| formula | space group | case | functional | workfunction [eV] |
|---|---|---|---|---|
| Ca2In | Pnma | (210) surface | r2SCAN | 3.09 |